DFT results

trigonal Tl3SbTeSe2 in P3_1, #144 / r2SCAN+rVV10 / density 7.61 g/cc / cohesion energy 2.89 eV per atom
elpasolite Rb2NaAlF6 / DFT (r2SCAN) / density 3.93 g/cc / energy relative to the most stable decomposition products -53 meV/atom / cohesion energy 4.60 eV per atom
orthorhombic Cs2AuBi in Cmcm, #63 / r2SCAN+rVV10 / density 6.57 g/cc / energy relative to the most stable decomposition products -33 meV/atom / cohesion energy 2.51 eV per atom
rhombohedral FrRaF3 in R-3c, #167 / r2SCAN+rVV10 / density 6.40 g/cc